Simulation summary

Nb6AuIn (Pm-3) / DFT (r2SCAN) / mean atoms-in-molecules (AIM) charge on Nb 0.42 e / mean atoms-in-molecules (AIM) charge on Au -1.72 e / mean atoms-in-molecules (AIM) charge on In -0.81 e